First-principles data

Q: What does RPBE give for a single Mo adatom on the Ta_0.75Cr_0.25 top layer of Ta(110) (remark: the same calculation in r2SCAN+rVV10 missed its lab check on metal adatoms; the added element's arrangement is assumed)?
A: The E_ads (vs. isolated atom, negative = bound) is -5.129 eV.